Task: estimate the hybrid DFT (HSE06) result for AlAs₃Ga₂InSb (space group No. 38).
Answer: formation energy per atom -0.36 eV per atom

Q: What does DFT-PBEsol give for BeCdSeTe (space group No. 156)?
A: The formation energy per atom is -0.41 eV per atom.

Task: estimate the DFT (LDA) result for Sc6Co3In2Ga (space group Cmmm) (remark: doubtful: it includes the strain energy of another functional's geometry).
Answer: formation energy per atom -0.48 eV per atom

Q: What does DFT (LDA) give for Mg2HgZnSe4 (space group I-42m)?
A: The formation energy per atom is -0.82 eV per atom.